Calculations on B1 InN with HSE06 yield a calculated band gap of 0.95 eV. Experiment gives InN (phase not stated) a band gap of 0.7 eV (approximate, revised value). With N12-SX, we obtain for Au₃Sn (Fm3̄m, No. 225) an average DOS within approximately ±0.2 eV of the Fermi level of 0.210 states/eV per atom and a Fermi-surface average of v_F of 11.39 10⁵ m/s. With LDA, we obtain for Bi5GeS5 (C2/m) an average DOS within approximately ±0.4 eV of the Fermi level of 0.358 states/eV per atom. Calculations on CuIr₃Si₄Zr₂ (P4̄m2, No. 115) with PET-OMat-S (machine-learned potential) yield a mean atomic volume of 15.8 Å3/atom. With r²SCAN+rVV10, we obtain for Ni₃Se₄ (R3̄m, No. 166) an average DOS within approximately ±0.2 eV of the Fermi level of 0.400 states/eV per atom. Calculations on Ag₆InMg₅ (Immm, No. 71) with r²SCAN yield a mean atomic volume of 18.2 Å3/atom. Calculations on AlCo₄U (F4̄3m, No. 216) with rMS-RPBEl yield an E_f of -0.17 eV per atom. Calculations on C₄H₄GaI₃N₂ (P1̄, No. 2) ((010) in-plane biaxial strain of -3.6%, no out-of-plane cell relaxation) with HISS+SOC yield a calculated minimum direct energy gap of 3.490 eV.